Within revPBE, rhombohedral HfSiC2 (R3m) (remark: doubtful) is found to have a mh* (harmonic average over directions) of 1.379 m₀.

Within DFT-LDA, NiAl (Pnma) (on the lattice of NiSi) is found to have a density of states within about 0.2 eV of the Fermi energy of 0.459 states/eV per atom.

Within DFT (PBEsol), SnGe3O8 (C2/m) is found to have an electron effective mass m* of 0.23 m₀.

Within DFT (PBE), monoclinic LuY2LaO6 (Cm) is found to have a computed min. direct gap of 3.755 eV.

orthorhombic MnRbCsO3 (Cmce) was studied in PBE+U, where its formation energy per atom equals -1.77 eV atom⁻¹.

Within WC, CaCu5-type Ni5Y ((0001) plane strained biaxially by +3%) is found to have a density of states within about 0.2 eV of the Fermi energy of 1.139 states/eV per atom, a spin polarization around the Fermi energy of -17.02 % and a largest atomic spin magnetic moment of 0.304 μ_B.

tetragonal BiHgO2 (P4mm) (at a pressure of 2 GPa) was studied in PET-MAD-S 1.6 (machine-learned potential), where its mean atomic volume equals 17.4 Å^3/atom.

Within DFT (PBE), monoclinic Pd2TiTaSi4 (Pm) (at a pressure of 5 GPa) is found to have a density of states within about 0.2 eV of the Fermi energy of 0.386 states/eV per atom.

Ga3AlN4 (P-43m) was studied in DFT (PBEsol), where its static dielectric constant κ equals 9.9.

monoclinic AlGa5N6 (Cm) was studied in PET-MAD-S 1.6 (machine-learned potential), where its Debye temperature (elastic) equals 658.8 K.

Within GFN1-xTB (tight binding), orthorhombic SiGe (Amm2) (remark: doubtful: the gap is so narrow that the bands may be crossed or inverted) is found to have a computed min. direct gap of 0.197 eV.

Within MACE-MPA-0 (machine-learned potential), trigonal WZrRb2Cl6 (P-3m1) (remark: doubtful: it relaxed to a cell whose proportions differ from the given one's by over 8%) is found to have a mean atomic volume of 26.3 Å^3/atom.